* disilicon dinitride oxide [Cmc2$_{1}$], +2.4% biaxial strain in the (001) plane, other dimensions held: GW (G₀W₀@PBEsol) computed bandgap 6.67 eV
* ordered InSe$_{0.5}$S$_{0.5}$, sheet: HSE06@PBE computed bandgap 2.60 eV
* gamma-silicon nitride: SCAN computed bandgap 3.98 eV; vs expt.: band gap 5.05 eV (γ, spinel, direct)
* Mn$_{3}$Ni$_{2}$Si [Fd$\bar{3}$m], +1.5% biaxial strain in the (001) plane: r2SCAN+rVV10 computed bandgap 0.00 eV